DFT results

adsorbed BCl3 on Cu(100) with a c(2×2) Cl overlayer at 0.5 ML coverage in four-fold hollow sites, coverage 0.99 per nm², intact by r2SCAN+rVV10 -> shortest nonbonded distance from B of the adsorbed species to Cl of the substrate surface 3.22 Å, largest change in d(B–Cl) from the free to the adsorbed molecule 0.003 Å